{"compound": "rutile (titanium dioxide)", "system": "vanadium incorporated on the Ti sublattice, charge 0, spin 1/2, about C2v symmetry, nucleus: Ti with 6 O at 1.94 to 1.98 Å, 3.58 Å from the atom with the most spin, mean of 4 alike", "method": "HSE", "remark": "hardly checked against measurements for such a metal; its structure isn't quite that of the measured centre", "isotropic ⁴⁷Ti hyperfine coupling a [MHz]": -2.11, "axial ⁴⁷Ti hyperfine coupling b (A∥ = a + 2b) [MHz]": -0.29}